DFT results

## RuPd2NiGe2 [P42/nmc]
r2SCAN results
volume: 14.4 Å³ per atom